Simulation summary

ωB97M-V//ωB97X-D3(BJ) predicts that gaseous ZrOCl (name: chlorooxozirconium) (remark: spin-contaminated) has a zirconium 5s content of the orbital containing the added electron in the relaxed negative ion of 67 %, a zirconium 4d content of the orbital containing the added electron in the relaxed negative ion of 13 %, a weight of the relaxed anion's excess-electron orbital outside the span of the occupied free-atom shells of 15 % and an excess-electron orbital RMS radius (optimised anion) of 2.3 Å.

ωB97M-V//ωB97X-D3(BJ) predicts that gaseous Zr(O)H (name: hydridooxozirconium) has a zirconium 5s content of the orbital containing the added electron in the relaxed negative ion of 57 %, a zirconium 4d content of the orbital containing the added electron in the relaxed negative ion of 24 %, a weight of the relaxed anion's excess-electron orbital outside the span of the occupied free-atom shells of 14 % and an excess-electron orbital RMS radius (optimised anion) of 2.3 Å.